Crystal, Functional, Remark, Result
cubic LaZn(110)/C15 YPt₂(110) interface, r2SCAN+rVV10, -, W_sep 2.93 J/m²; shortest interfacial contact distance 2.49 Å; junction contact potential -1.22 eV
tetragonal Pb₂ZrTiO₆(110) [perovskite (100)]/cubic InP(100) interface, r2SCAN+rVV10, -, W_sep 1.21 J/m²; shortest interfacial contact distance 2.12 Å; dipole-induced potential shift at the interface -0.347 eV
"Fm-3m YH2(111) on Fm-3m YPo(100), fit 2", r2SCAN+rVV10, -, W_sep 0.659 J/m²; shortest interfacial contact distance 2.27 Å; junction contact potential -0.320 eV
hexagonal Hf(0001)/tetragonal Nb₅Se₄(110) interface, r2SCAN+rVV10, -, W_sep 2.43 J/m²; shortest interfacial contact distance 2.59 Å; junction contact potential 0.844 eV
fcc Ag(111)/TiSi₂(010) [Fddd] interface, r2SCAN+rVV10, -, W_sep 2.27 J/m²; shortest interfacial contact distance 2.51 Å; junction contact potential 0.0494 eV
Im-3m Ta(110) on Fm-3m CaS(100), r2SCAN+rVV10, this method failed a lab check: work of separation, W_sep 1.22 J/m²
Mo(110)–SrHfO₃(001) (orthorhombic perovskite type) interface, r2SCAN+rVV10, this method failed a lab check: a work of adhesion's change between two substrates, W_sep 1.93 J/m²; adhesion energy W_ad (capped at twice the metal's surface energy) 1.93 J/m²; contact angle θ 115 degrees
antiperovskite Ti₃AlN(110)/B2 HoRh(110) interface, r2SCAN+rVV10, -, W_sep 3.26 J/m²; shortest interfacial contact distance 2.47 Å; junction contact potential -0.285 eV
orthorhombic Sr₂Ta₂O₇(010)/tetragonal SrTiN₂(001) interface, r2SCAN+rVV10, -, W_sep 1.08 J/m²; shortest interfacial contact distance 2.44 Å; dipole-induced potential shift at the interface 0.586 eV
bcc Cr(100)/bcc Ta(100) interface, r2SCAN+rVV10, -, W_sep 3.39 J/m²; shortest interfacial contact distance 2.40 Å; junction contact potential -0.134 eV
TiAl(101)–LaScO₃(100) (orthorhombic perovskite type) interface, r2SCAN+rVV10, this method failed a lab check: a work of adhesion's change between two substrates, W_sep 1.74 J/m²; adhesion energy W_ad (capped at twice the metal's surface energy) 1.74 J/m²; contact angle θ 98.6 degrees
cubic ZrC(100)/rhombohedral CaCN₂(01-12) interface, r2SCAN+rVV10, this method failed a lab check: work of separation, W_sep 0.685 J/m²
hexagonal Ti₂AlC(0001)/cubic YIr₂(111) interface, r2SCAN+rVV10, -, W_sep 4.13 J/m²; shortest interfacial contact distance 2.60 Å; junction contact potential 1.30 eV
tetragonal Bi₂OS₂(001)/cubic InSb(110) interface, r2SCAN+rVV10, -, W_sep 0.259 J/m²; shortest interfacial contact distance 3.56 Å; dipole-induced potential shift at the interface 0.143 eV
rutile RuO₂(100)/rhombohedral NaTlO₂(10-14) interface, r2SCAN+rVV10, this method failed a lab check: work of separation, W_sep 0.644 J/m²
cubic HfRu(110)/cubic ZrRu(110) interface, r2SCAN+rVV10, -, W_sep 5.46 J/m²; shortest interfacial contact distance 2.78 Å; junction contact potential 0.145 eV
Ruddlesden-Popper Ba₂ZrS₄(001)/tetragonal SnO₂(100) interface, r2SCAN+rVV10, -, W_sep 0.969 J/m²; shortest interfacial contact distance 2.46 Å; dipole-induced potential shift at the interface -2.76 eV
rhombohedral BaTiO₃(11-20)/tetragonal CuBSe₂(101) interface, r2SCAN+rVV10, -, W_sep 0.956 J/m²; shortest interfacial contact distance 1.34 Å; dipole-induced potential shift at the interface -1.66 eV
orthorhombic Ca₂SnO₄(101)/cubic GaAs(110) interface, r2SCAN+rVV10, -, W_sep 0.863 J/m²; shortest interfacial contact distance 1.88 Å; dipole-induced potential shift at the interface -1.93 eV
"Cmc21 WP2(010) on Im-3m W(110), fit 4", r2SCAN+rVV10, -, W_sep 3.67 J/m²; shortest interfacial contact distance 2.36 Å; junction contact potential 0.0605 eV
Immm LiC(101) on F-43m CdTe(110), r2SCAN+rVV10, -, W_sep 0.228 J/m²; shortest interfacial contact distance 2.44 Å; dipole-induced potential shift at the interface -1.66 eV
I-4 ZnAl2Te4(100) on P63mc ZnS(10-10) [4H polytype], r2SCAN+rVV10, -, W_sep 0.152 J/m²; shortest interfacial contact distance 2.84 Å; dipole-induced potential shift at the interface -0.528 eV
P-3m1 ZrSe2(0001) on I41/amd HfSiO4(100), r2SCAN+rVV10, -, W_sep 0.303 J/m²; shortest interfacial contact distance 3.10 Å; dipole-induced potential shift at the interface 0.0105 eV
orthorhombic GaO₂H(100)/tetragonal HgCdTe₂(001) [zincblende (100)] interface, r2SCAN+rVV10, -, W_sep 0.344 J/m²; shortest interfacial contact distance 2.66 Å; dipole-induced potential shift at the interface -0.0431 eV
orthorhombic Mo₂C(101)/trigonal InSiTe₃(0001) interface, r2SCAN+rVV10, this method failed a lab check: work of separation, W_sep 2.11 J/m²
cubic LaSb(100)/L12 CuAu₃(100) interface, r2SCAN+rVV10, -, W_sep 1.83 J/m²; shortest interfacial contact distance 2.72 Å; junction contact potential -1.20 eV
bcc Li(110)/hexagonal Ti₂AlC(0001) interface, r2SCAN+rVV10, -, W_sep 2.07 J/m²; shortest interfacial contact distance 2.76 Å; junction contact potential -1.57 eV
tetragonal Ta₂Ni(110)/hexagonal C(0001) interface, r2SCAN+rVV10, -, W_sep 1.73 J/m²; shortest interfacial contact distance 2.31 Å; junction contact potential -0.308 eV
orthorhombic GeS(100)/orthorhombic PbZrO₃(011) interface, r2SCAN+rVV10, -, W_sep 0.432 J/m²; shortest interfacial contact distance 1.74 Å; dipole-induced potential shift at the interface -0.143 eV
P63/mmc MgMoN2(0001) on Pnna BiNbO4(010), r2SCAN+rVV10, -, W_sep 2.85 J/m²; shortest interfacial contact distance 1.97 Å; dipole-induced potential shift at the interface 0.871 eV
"cubic BaF₂(110)/cubic SnTe(110) interface, fit 2", r2SCAN+rVV10, -, W_sep 0.321 J/m²; shortest interfacial contact distance 2.60 Å; dipole-induced potential shift at the interface -1.45 eV
"tetragonal PbTiO₃(100)/cubic Ge(110) interface, fit 3", r2SCAN+rVV10, -, W_sep 0.875 J/m²; shortest interfacial contact distance 1.85 Å; dipole-induced potential shift at the interface -0.780 eV